r2SCAN+D3(BJ)-ATM run on Cd3Hg3Se2Te4 (C222) (remark: doubtful: the gap is so narrow that the bands may be inverted) finished: electron effective mass m* = 0.02 m_0
PBEsol+D3(BJ) run on CsRbSe (F-43m) finished: electron effective mass m* = 0.36 m_0
r²SCAN run on BaSrPb2O6 (I-42m) (remark: doubtful: the gap is so narrow that the bands may be inverted) finished: electron effective mass m* = 0.26 m_0
r²SCAN run on CdZn3S2Te2 (Pm) finished: electron effective mass m* = 0.15 m_0
PBEsol run on HgSc2Se4 (P-42m) finished: electron effective mass m* = 0.19 m_0
r²SCAN run on BaCa2O3 (Immm) finished: electron effective mass m* = 0.61 m_0
r²SCAN run on InAlPSb (Pmc21) finished: electron effective mass m* = 0.16 m_0
LDA+SOC run on H2HfTe (I4mm) (remark: doubtful: the gap is so narrow that the bands may be inverted) finished: electron effective mass m* = 0.39 m_0
r²SCAN run on GaAl5N6 (P31m) finished: electron effective mass m* = 0.30 m_0
r2SCAN+D3(BJ)-ATM run on BrNaO6Pd (P312) finished: electron effective mass m* = 1.92 m_0
LDA (VWN) run on Ag3CsSe2 (P-3m1) finished: electron effective mass m* = 0.42 m_0
r2SCAN+rVV10 run on Ba2Br2FH (P-4m2) finished: electron effective mass m* = 0.53 m_0
optB86b-vdW run on As4Mg3Mo (Pmn21) finished: electron effective mass m* = 0.96 m_0
PBEsol run on HgSeSnTe (Cm) finished: electron effective mass m* = 0.25 m_0
r²SCAN run on BaSiSr (F-43m) finished: electron effective mass m* = 1.14 m_0
r2SCAN+D3(BJ) run on CsKBi2O4 (C2) finished: electron effective mass m* = 0.90 m_0
r2SCAN+rVV10 run on AuRbSe2 (P4/mbm) finished: electron effective mass m* = 0.63 m_0
HSE06 run on FrScS2 (P63/mmc) finished: electron effective mass m* = 0.49 m_0
SCAN+rVV10 run on AsF5K2 (I4mm) finished: electron effective mass m* = 1.15 m_0
r²SCAN run on HgRb2Se (Fm-3m) finished: electron effective mass m* = 0.38 m_0
PBEsol run on Cu2GaO4Sc (P-3m1) finished: electron effective mass m* = 0.47 m_0
HSE06+D3(BJ) run on BiP3S2Te4 (R3m) (remark: doubtful: the gap is so narrow that the bands may be inverted) finished: electron effective mass m* = 0.08 m_0
HSE06 run on Ag3PS4 (I-42m) finished: electron effective mass m* = 0.24 m_0
TASK run on AgO2S2VZn (C2) finished: electron effective mass m* = 1.26 m_0